Calculated properties

According to PBEsol, an In substitutional on Mg (In_Mg) in hexagonal Mg₃Pt₃Al₂ (P6₃/mcm) (substituted fraction x = 1/12) has a density of states within about 0.4 eV of the Fermi level of 0.346 states/eV per atom. According to PET-OMAD-S (machine-learned potential), a neutral Sc vacancy (site 2 of 2) in Sc3Te4 (Pbam) (28-atom cell, Sc-rich) has a formation energy of 2.49 eV. According to PBEsol, P substituting for Se (site 1 of 6) in CdZn5Se6 (Cm) (1 in 18) has a substitution energy of 1.84 eV. According to HSE06, the (110) surface of CaMgAgGa (F-43m) (7.3 Å film) has a theoretical band gap of 0.00 eV.